First-principles data

When KLuS2 [P-3m1] is calculated with PET-MAD-S 1.6 (machine-learned potential), the max. Γ phonon freq. (computed cell) is 287.1 cm-1.
We ran GGA-PBEsol on ZrMo3CN3 [Amm2] and found that its softest optical mode frequency at q = 0 (negative if unstable) is 131.8 cm-1.
When AcKSe2 [R-3m] (-2% equibiaxial strain in (0001)) is calculated with r²SCAN, the atomic volume is 33.9 Å^3/atom.
We ran DD-RSH-CAM on ScS2 [C2/m] and found that its computed band gap is 2.61 eV.
When TaRh2B4 [Immm] (+1.5% uniaxial deformation along [001], cell otherwise fixed) is calculated with r²SCAN+D3(BJ)+SOC, the electronic DOS in a window of about ±0.2 eV centered on the Fermi energy is 0.211 states/eV per atom, the total energy per atom referenced to zero strain is 3.723 meV atom⁻¹ and the uniaxial stress (tension positive) is 8.478 GPa.
We ran GGA-PBEsol on AlB2P3 [P3m1] (uniaxial [0001] strain of +1.5%) and found that its softest optical mode frequency at q = 0 (negative if unstable) is 112.1 cm-1.
We ran r²SCAN on CaAl3Ge [Cm] (lattice fixed to that of CaGa3Ge) and found that its computed band gap is 0.00 eV.
We ran GGA-PBEsol on WTiSi3C5 [P3m1] (-1.6% uniaxial strain along [11-20]) (remark: doubtful: the cells may differ in a second way, such as a distortion that only some of them made, so their differences needn't come from the stated change) and found that its electronic DOS in a window of about ±0.2 eV centered on the Fermi energy is 0.258 states/eV per atom, its total energy per atom referenced to zero strain is 0.332 meV atom⁻¹ and its uniaxial stress (tension positive) is -4.041 GPa.